First-principles data

According to HSE06 + one-dimensional multiphonon theory, C on O's site next to interstitial H in bixbyite In2O3 (Ia-3) (net spin 0 μB at charge +3 and 1 μB at charge +2, in a metastable form at charge +3) (remark: it has rearranged away from the named sites; one charge is never the lowest (negative U); from an extrapolated curve; other routes probably dominate; such values missed their lab check badly, and real capture can be far faster) has a direct nonradiative multiphonon electron capture cross section at T = 300 K, initial charge state +3 of 2.7e-15 cm², a direct nonradiative multiphonon electron capture cross section at T = 150 K, initial charge state +3 of 6.7e-15 cm², a direct nonradiative multiphonon electron capture cross section at T = 450 K, initial charge state +3 of 1.5e-15 cm², a direct multiphonon rate coefficient for electron capture at T = 300 K into the defect with initial charge q = +3 of 6.7e-08 cm³/s and a thermal activation energy of σ_n near 300 K, electron capture at q = +3 of -0.04 eV. At the HSE06 + one-dimensional multiphonon theory level, N_O-Vac_Ga in beta-Ga2O3 (C2/m) (with the Ga site 4-coordinated by O (⟨d⟩ = 1.84 Å) and the O site 3-coordinated by Ga (⟨d⟩ = 1.87 Å), net spin moment 1 μ_B at q = -1, 0 μ_B at q = -2, q = -2 metastable) (remark: one charge is never the lowest (negative U); such values missed their lab check badly, and real capture can be far faster) shows a direct nonradiative multiphonon electron capture cross section at T = 300 K, initial charge state -1 of 7.7e-22 cm², a direct nonradiative multiphonon electron capture cross section at T = 450 K, initial charge state -1 of 3.1e-20 cm², a direct multiphonon rate coefficient for electron capture at T = 300 K into the defect with initial charge q = -1 of 1.7e-14 cm³/s and a thermal activation energy of σ_n near 300 K, electron capture at q = -1 of 0.28 eV. According to r2SCAN + one-dimensional multiphonon theory with HSE06 coupling, substitutional vanadium on the silicon site complexed with a carbon vacancy defect in 4H-SiC (C at the h site, Si at the k site, total moment 0 μB for q = -1 and 1 μB for q = -2, metastable geometry for q = -1) (remark: may be a broken-symmetry spin state; such values missed their lab check badly, and real capture can be far faster) has a direct nonradiative multiphonon electron capture cross section at T = 300 K, initial charge state -1 of 2.3e-18 cm².